DFT results

NaAgF<sub>2</sub> [Fd-3m] (metal: Na) was studied in r²SCAN, where its reduction potential vs. Na equals 3.97 V, its specific capacity for the first step of reduction by sodium equals 40 mAh/g, its oxidative stability limit versus sodium equals 4.15 V and its first-step Na extraction capacity equals 79 mAh/g.
Within r2SCAN+rVV10, Na2CdS2 [Pbcn] (metal: Na) is found to have a reduction potential vs. Na of 1.04 V, a specific capacity for the first step of reduction by sodium of 241 mAh/g, an oxidative stability limit versus sodium of 1.79 V and a first-step Na extraction capacity of 40 mAh/g.
Within r²SCAN, NaFeSiF<sub>7</sub> [Imma] (metal: Na) is found to have a reduction potential vs. Na of 2.95 V, a specific capacity for the first step of reduction by sodium of 112 mAh/g, an oxidative stability limit versus sodium of 3.23 V and a first-step Na extraction capacity of 56 mAh/g.